First-principles data

When intermetallic Mn8CoNi3Al4 in P-43m is calculated with DFT-r2SCAN, the ρ is 6.35 g cm⁻³, the signed distance to the hull of all other phases (positive above) is 37 meV/atom, the cohesive energy per atom is 3.99 eV/atom and the DOS at the Fermi level is 0.48 per eV per atom. When La4N3F in R-3m is calculated with DFT-r2SCAN, the ΔH_f is -1.9 eV/atom. When intermetallic W14Os3Ir15 in Pm is calculated with DFT-r2SCAN, the ΔH_f is -0.3 eV/atom. We ran DFT-r2SCAN on intermetallic YPd in Pnma and found that its modulus of rigidity is 27 GPa and its Young's modulus is 75 GPa. We ran r2SCAN+rVV10 on Sb4(AsN2)(N3)11 in P1 (no spin) and found that its cell volume per atom is 15 Å3/atom. We ran DFT-r2SCAN on BaHfGe3O9 in P-6c2 and found that its cell volume per atom is 16 Å3/atom. When a tetraarsenic pentasulfide(10-1) slab in P21/m is calculated with r2SCAN+rVV10, the E_surf is 0.1 J/m^2. We ran DFT-HSE06 on SrMg2N2 in P-3m1 and found that its calculated E_g (direct) is 2.91 eV and its calculated band gap with SOC is 2.90 eV. When intermetallic Zr3NbAl2 in P-3m1 is calculated with DFT-r2SCAN, the average vacancy-set energy is 2.27 eV. We ran DFT-r2SCAN on the magnesium platinum gallium antimonide Mg3Pt6Ga2Sb in I4/mmm and found that its net magnetization is 0.0 μB per atom. We ran DFT-r2SCAN on intermetallic Eu2Co17 in R-3m and found that its ΔH_f is 0.0 eV/atom. We ran DFT-r2SCAN on the zirconium gold nitride Zr2AuN in P63/mmc and found that its ρ is 9.91 g cm⁻³, its signed distance to the hull of all other phases (positive above) is 124 meV/atom, its cohesive energy per atom is 6.10 eV/atom and its DOS at the Fermi level is 0.37 per eV per atom. We ran DFT-r2SCAN on Mn3GeAs2 in P63/mmc and found that its calculated E_g is 0.0 eV. When NdYBI2Br6 in C2 is calculated with DFT-r2SCAN, the cell volume per atom is 42 Å3/atom. When a caesium graphite(010) slab in Cmmm is calculated with the study of adsorption in HSE06+D4 (starting from r2SCAN's structures), the HSE06-D4 E_ad of O is 1.02 eV. We ran DFT-r2SCAN on the palladium gold antimonide Pd12AuSb3 in P4/mmm and found that its net magnetization is 0.0 μB per atom. When KCuCO3 in C2/m is calculated with DFT-r2SCAN, the ΔH_f is -1.5 eV/atom. When the scandium hafnium oxide Sc2HfO5 in Cmc21 is calculated with DFT-r2SCAN, the calculated E_g is 5.2 eV. When a Pt6Al3Ge2Si(100) slab in P21 is calculated with DFT-r2SCAN, the E_surf is 0.7 J/m^2. We ran DFT-r2SCAN on the barium tantalum oxide Ba5Ta6O18 in Pmmm and found that its bulk modulus B is 200 GPa. We ran DFT-r2SCAN on the gallium zirconium niobium oxide GaZrNbO6 in P321 (remark: with most of the surface rearranged) and found that its weighted surface energy γ̄ (Wulff shape) is 1.27 J/m^2, its flatness of the equilibrium crystal shape is 1, its Wadell sphericity of the Wulff polyhedron is 0.95 and its ΔE_f (5 nm particle) is -2.798 eV/atom. When the (0001) face of sodium actinium telluride NaAcTe2 in R-3m is calculated with r2SCAN+rVV10 (remark: may be polar), the E_surf is 0.9 J/m^2. We ran DFT-r2SCAN on the (111) face of manganese aluminum arsenide MnAl3As4 in P-43m and found that its E_surf is 0.9 J/m^2. When MgHfGe3O9 in P-1 is calculated with DFT-r2SCAN, the net magnetization is 0.0 μB per atom. We ran DFT-r2SCAN on intermetallic PtCu in Fd-3m and found that its cell volume per atom is 14 Å3/atom. We ran DFT-r2SCAN on Sc4SbS2 in Cmcm and found that its modulus of rigidity is 48 GPa and its Young's modulus is 122 GPa. We ran DFT-r2SCAN on the strontium zinc hafnium oxide Sr26Zn12HfO40 in Cm and found that its ΔH_f is -2.5 eV/atom. We ran DFT-r2SCAN on intermetallic CoPt2 in P-3m1 and found that its ΔH_f is -0.1 eV/atom. When Ti2TaC2Sb2 in R-3m is calculated with DFT-r2SCAN, the calculated E_g is 0.0 eV. When intermetallic Fe2Pt3Al in C2/m is calculated with DFT-r2SCAN, the ρ is 14.28 g cm⁻³, the signed distance to the hull of all other phases (positive above) is 7 meV/atom, the cohesive energy per atom is 5.58 eV/atom and the DOS at the Fermi level is 0.37 per eV per atom. We ran DFT-r2SCAN on a neutral Ni vacancy in ScNiP in Pnma (Ni-rich) and found that its defect formation enthalpy ΔH_f is 1.1 eV. When WOTe7Cl5 in Pcca is calculated with r2SCAN+rVV10, the ΔH_f is -0.7 eV/atom.